DFT results

Formula  Space group  Theory  Volume [Å³ per atom]
Ga3Ir2Pd  P4/mmm  HSE06  14
ScZrIr2  Cmmm  r²SCAN  17